DFT results

Crystal & Space group & Functional & Theoretical bandgap [eV] \\
\hline
LiReO4 & Cmcm, #63 & HSE06 & 5.69 \\